According to r²SCAN+rVV10, C6H8ClNO3 [P2_1/c] has an electron density-of-states effective mass of 13 m_0, an effective conduction band density of states (300 K) of 1.2e+21 cm^-3, a CB1–CB2 separation of 0.00 eV, a hole effective mass m_h* of 27 m_0, a DOS effective mass m*_DOS (holes) of 18 m_0 and an effective valence band density of states (300 K) of 1.8e+21 cm^-3.
According to r2SCAN, ordered CaPt2In0.5Ga1.5 [P-4m2] has an ε_1 at 633 nm of -13 and an imaginary part of the relative permittivity at 633 nm of 18.
At the r²SCAN+rVV10 level, C5H4N2O5Pb [P21/c] shows a m_h at 2° to [100] of 2.7 m_0, a valence-band hole effective mass at an angle of 2° to the reciprocal axis c* of 14 m_0 and a m_h* (∥ b) of 16 m_0.
At the r2SCAN level, La2TiZnSb2O2 [P-4m2] shows an absolute value of the spin moment μ_S at the Ti site (SOC included) of 0.99 μ_B.